Q: What does B3LYP-D4/C-PCM with 12 explicit outer waters give for aqueous [Cu(C2HO4)(H2O)5]⁺ (octahedral, doublet, ligand bound by 1 carboxyl O, protonated at carboxyl O; ligand, in any protonation state: oxalate)?
A: The Cu–O(ligand carboxyl) bond distance (mean) is 1.993 angstrom, the mean copper–oxygen distance for inner-sphere water ligands is 2.179 angstrom, the number of H-bonds donated by the solute to the outer waters is 9 and the number of H-bonds accepted from outer-shell waters is 6.

Q: What does B3LYP-D4/C-PCM with 12 explicit outer waters give for Cu(C2H3O2)2⁻ (aq) (linear, singlet, ligand bound by 2 carboxyl O; ligand, in any protonation state: acetate)?
A: The Cu–O(ligand carboxyl) bond distance (mean) is 1.885 angstrom, the number of H-bonds donated by the solute to the outer waters is 0.00 and the number of H-bonds accepted from outer-shell waters is 6.

Task: estimate the B3LYP-D4/C-PCM with 12 explicit outer waters result for aqueous [Cu(C2H3O2)(H2O)] (linear, singlet, ligand bound by 1 carboxyl O; ligand, in any protonation state: acetate).
Answer: Cu–O(ligand carboxyl) bond distance (mean) 1.883 angstrom, mean copper–oxygen distance for inner-sphere water ligands 1.900 angstrom, number of H-bonds donated by the solute to the outer waters 2 and number of H-bonds accepted from outer-shell waters 4

Task: estimate the B3LYP-D4/C-PCM with 12 explicit outer waters result for [Cu(C6H12NO4)(H2O)] in water (roughly tetrahedral, singlet, ligand bound by 1 alcohol OH, 1 amine N and 1 carboxyl O, protonated at alcohol O and coordinated alcohol O; ligand, in any protonation state: bicinate).
Answer: Cu–O(ligand carboxyl) bond distance (mean) 2.101 angstrom, avg. d(Cu–N_amine) 2.194 angstrom, mean bond length from Cu to the ligand's alcohol OH 2.242 Å, mean copper–oxygen distance for inner-sphere water ligands 2.022 angstrom, number of H-bonds donated by the solute to the outer waters 3 and number of H-bonds accepted from outer-shell waters 7